gaseous Al(iBu)2, name: diisobutylaluminium by ωB97X-D3(BJ) -> Hirshfeld charge of the aluminum atom 0.33 e, least positive Hirshfeld charge on one isobutyl ligand -0.18 e, most positive Hirshfeld charge on one isobutyl ligand -0.16 e, Hirshfeld atomic spin population of aluminum 0.76, lowest Hirshfeld spin population on one isobutyl ligand 0.11, highest Hirshfeld spin population on one isobutyl ligand 0.13